Computed values

BaRh$_{2}$Zn (R$\bar{3}$m) | PBEsol | elastic stiffness constant C$_{13}$ 22.70 GPa | elastic stiffness constant C$_{33}$ 114.0 GPa | elastic stiffness constant C$_{44}$ 9.75 GPa | Drude ħω_p (rms average over x, y and z) 2.030 eV | in-plane Drude plasma frequency 2.333 eV | ρ$_{0λ}$ averaged over transport directions 30.69 10⁻¹⁶ Ω m²
TlPbI$_{3}$ (thallium lead iodide) (R$\bar{3}$) | HISS | elastic stiffness constant C$_{13}$ 12.15 GPa | elastic stiffness constant C$_{33}$ 16.72 GPa | elastic stiffness constant C$_{44}$ 4.79 GPa | Voigt-Reuss-Hill Poisson ratio ν$_{VRH}$ 0.398 | longitudinal wave velocity of the polycrystalline aggregate 1.794 km/s | transverse wave speed c$_{T}$ in a polycrystalline solid 0.738 km/s
Sr$_{2}$PdAg (P4/mmm) | HSE06 | elastic stiffness constant C$_{13}$ 19.96 GPa | elastic stiffness constant C$_{33}$ 53.81 GPa | elastic stiffness constant C$_{44}$ 14.24 GPa | Voigt-Reuss-Hill Poisson ratio ν$_{VRH}$ 0.291 | longitudinal wave velocity of the polycrystalline aggregate 3.072 km/s | transverse wave speed c$_{T}$ in a polycrystalline solid 1.668 km/s
CdTiN$_{2}$ (R$\bar{3}$m) | PBEsol | elastic stiffness constant C$_{13}$ 123.7 GPa | elastic stiffness constant C$_{33}$ 333.6 GPa | elastic stiffness constant C$_{44}$ 24.29 GPa | Voigt-Reuss-Hill Poisson ratio ν$_{VRH}$ 0.354
ordered Hf$_{0.5}$Zr$_{0.5}$CoAs (P$\bar{4}$m2) | PBEsol | elastic stiffness constant C$_{13}$ 105.1 GPa | elastic stiffness constant C$_{33}$ 300.0 GPa | elastic stiffness constant C$_{44}$ 85.47 GPa | Voigt-Reuss-Hill Poisson ratio ν$_{VRH}$ 0.275 | longitudinal wave velocity of the polycrystalline aggregate 5.566 km/s | transverse wave speed c$_{T}$ in a polycrystalline solid 3.101 km/s
ordered ZnGe$_{0.5}$Si$_{0.5}$N$_{2}$ (I$\bar{4}$2m) | PBEsol | elastic stiffness constant C$_{13}$ 150.6 GPa | elastic stiffness constant C$_{33}$ 296.6 GPa | elastic stiffness constant C$_{44}$ 139.9 GPa | Voigt-Reuss-Hill Poisson ratio ν$_{VRH}$ 0.274 | longitudinal wave velocity of the polycrystalline aggregate 7.851 km/s | transverse wave speed c$_{T}$ in a polycrystalline solid 4.383 km/s
TaVWRu (P4mm) | PBEsol | elastic stiffness constant C$_{13}$ 172.0 GPa | elastic stiffness constant C$_{33}$ 457.4 GPa | elastic stiffness constant C$_{44}$ 90.05 GPa | Voigt-Reuss-Hill Poisson ratio ν$_{VRH}$ 0.322 | longitudinal wave velocity of the polycrystalline aggregate 5.340 km/s | transverse wave speed c$_{T}$ in a polycrystalline solid 2.738 km/s
B$_{4}$PAs$_{2}$Sb (R3m) | GFN1-xTB (tight binding) | elastic stiffness constant C$_{13}$ 58.03 GPa | elastic stiffness constant C$_{33}$ 335.6 GPa | elastic stiffness constant C$_{44}$ 99.97 GPa | Voigt-Reuss-Hill Poisson ratio ν$_{VRH}$ 0.195 | calculated Vickers hardness (empirical relation) 17.24 GPa | longitudinal wave velocity of the polycrystalline aggregate 7.561 km/s